Computed values

## C15 LaRu2 (space group Fd-3m)
r2SCAN meta-GGA results
absorption of a small sphere in water (400 to 700 nm): 12 μm²/μm³
absorption of a small sphere in water (700 to 1350 nm): 2.8 μm²/μm³

## NaCa4F10 (space group C2/m)
r2SCAN meta-GGA results
volume: 13.3 Å³/atom

## Ca2Sc2Sn2O (space group I4/mmm)
r2SCAN meta-GGA results
bulk modulus: 64 GPa

## PbSn3S4 (space group Pm)
r²SCAN+rVV10 results
mean electron mass: 0.22 m_e

## LiPaBr5 (space group C2/c)
r²SCAN+rVV10 results
sizes of spin moments (with spin-orbit coupling, Pa): 0.89 μB

## SrCaCu (space group C2/m)
r2SCAN meta-GGA results
nearest neighbours (Cu–Cu): 2.52 Å
nearest neighbours (Ca–Cu): 3.07 Å
nearest neighbours (Sr–Cu): 3.14 Å

## ScNbN2 (space group P63/mmc)
r2SCAN meta-GGA results
volume: 10.8 Å³/atom

## CuAgZn (space group Imm2)
r2SCAN meta-GGA results
unscreened plasma energy of free electrons: 8.94 eV
least unscreened plasma energy over polarisations: 8.10 eV
lowest plasmon: 10.20 eV
plasmonic quality −ε1/ε2 at 633 nm: 6.0
sunlight absorbed by an opaque piece: 14 %
daylight through a 10 nm film: 53 %